{"formula": "full-Heusler MnCo₂Sn", "case": "substitutional sodium on the tin site (Na_Sn), site fraction 1/8", "xc": "r²SCAN", "substitution energy [eV]": 4.07}